the ordered Sn₀.₅Ge₀.₅S (010) surface in Cm (7.9 Å thick) was studied in vdW-DF2, where its ionization energy equals 4.9 eV. A nanosheet of Mo₃S₄SeTe in Cm (2-layer) was studied in PBE+D3(BJ) (remark: doubtful), where its mean electron mass equals 0.66 m_e.